Computed values

rhombohedral Bi3SbTe3 (R3m, No. 160) by r2SCAN+D3 → net magnetic moment μ 0.00 μB per atom
rhombohedral Gd2Re2Ni15 (R-3m, No. 166) by r2SCAN → net magnetic moment μ 0.44 μB per atom
tetragonal Ta2H (P42/mmc, No. 131) by r2SCAN → net magnetic moment μ 0.00 μB per atom
delta-TaN (Fm-3m, No. 225) by PBE → net magnetic moment μ 0.00 μB per atom
hexagonal LuZnSn (P63/mmc, No. 194) by r2SCAN → net magnetic moment μ 0.00 μB per atom
monoclinic ZnNi3Fe2O8 (Cm, No. 8) by r2SCAN → net magnetic moment μ 0.29 μB per atom
tetragonal InBi (P4/nmm, No. 129) by r2SCAN+rVV10 → net magnetic moment μ 0.00 μB per atom
cubic Tm3GaN (Pm-3m, No. 221) by PBE (remark: 4f moments left out) → net magnetic moment μ 0.00 μB per atom
triclinic PrB2O4Br (P-1, No. 2) by PBE (remark: 4f moments left out) → net magnetic moment μ 0.00 μB per atom
tetragonal ScZr4NbAl2 (I4/mmm, No. 139) by r2SCAN → net magnetic moment μ 0.00 μB per atom
LiMgTiOsO6 (R3) by r2SCAN → net magnetic moment μ 0.00 μB per atom
TlAsSe2 (R-3m) by r2SCAN+rVV10 → net magnetic moment μ 0.00 μB per atom
orthorhombic TlSnI3 (Imma, No. 74) by r2SCAN → net magnetic moment μ 0.00 μB per atom
cubic ScIr3H (Pm-3m, No. 221) by r2SCAN → net magnetic moment μ 0.00 μB per atom
monoclinic CaAlSi (C2/m, No. 12) by r2SCAN → net magnetic moment μ 0.00 μB per atom
tetragonal ThNBr (P4/nmm, No. 129) by r2SCAN+rVV10 → net magnetic moment μ 0.00 μB per atom
orthorhombic Mn4Fe2BeAl (Pmm2, No. 25) by r2SCAN+rVV10 → net magnetic moment μ 0.00 μB per atom
orthorhombic Cs2O (Pbcn, No. 60) by PBE → net magnetic moment μ 0.00 μB per atom
SrYbSb (I4/mmm) by r2SCAN → net magnetic moment μ 0.00 μB per atom
LuY2Rh3Pb3 (Amm2) by r2SCAN → net magnetic moment μ 0.00 μB per atom
wurtzite CdS by PBE → net magnetic moment μ 0.00 μB per atom
hexagonal RbCdBr3 (P63/mmc, No. 194) by r2SCAN+rVV10 → net magnetic moment μ 0.00 μB per atom
La13Rh4Sb9Te4 (R3) by PBEsol → net magnetic moment μ 0.00 μB per atom
CsNiSb3 (P63/mmc) by r2SCAN+rVV10 → net magnetic moment μ 0.00 μB per atom
monoclinic RbAgAl2Se4 (P2, No. 3) by r2SCAN+rVV10 → net magnetic moment μ 0.00 μB per atom
LaMoSbO6 (P-421m) by r2SCAN+rVV10 → net magnetic moment μ 0.00 μB per atom
cubic Cu4WS5 (F-43m, No. 216) by r2SCANh → net magnetic moment μ 0.00 μB per atom
NiMo2O7 (P21) by r2SCAN → net magnetic moment μ 0.00 μB per atom
monoclinic BaSnS2 (P21/c, No. 14) by r2SCAN+rVV10 → net magnetic moment μ 0.00 μB per atom
hexagonal SrPb2Cl6 (P-62m, No. 189) by r2SCAN+rVV10 → net magnetic moment μ 0.00 μB per atom
YCo2H4 (I41/a) by r2SCAN → net magnetic moment μ 0.20 μB per atom
tetragonal AgRhF4 (P-421m, No. 113) by r2SCAN+rVV10 → net magnetic moment μ 0.00 μB per atom